Simulation summary

compound	symmetry	system	theory	remark	result
SrAu2Si2	I4/mmm	on the lattice of LaAu2Si2	r2SCAN+SOC	-	density of states within about 0.2 eV of the Fermi energy 0.281 states/eV per atom
Cu3 Ni4	R3, #146	constrained to the Pt4Cu3 lattice	LDA	-	density of states within about 0.2 eV of the Fermi energy 1.448 states/eV per atom; spin polarisation near the Fermi level -65.38 %; highest spin moment of any atom 0.475 μ_B
Cu1 La3 N1	P4/mmm, #123	-	TM	doubtful	density of states within about 0.2 eV of the Fermi energy 0.829 states/eV per atom
ordered Ta0.25Nb0.75C	Pm-3m, #221	-	HSE06	-	density of states within about 0.2 eV of the Fermi energy 0.270 states/eV per atom
ordered Zr3In0.5Al0.5	Pm-3, #200	-	WC	-	density of states within about 0.2 eV of the Fermi energy 1.190 states/eV per atom
HfTiIr4Zn2	P4/mmm	-	LDA	-	density of states within about 0.2 eV of the Fermi energy 0.126 states/eV per atom
MgAu6In	P-6m2	-	r2SCAN	doubtful	density of states within about 0.2 eV of the Fermi energy 0.287 states/eV per atom
ScLaYAg	P4mm	-	WC	-	density of states within about 0.2 eV of the Fermi energy 1.384 states/eV per atom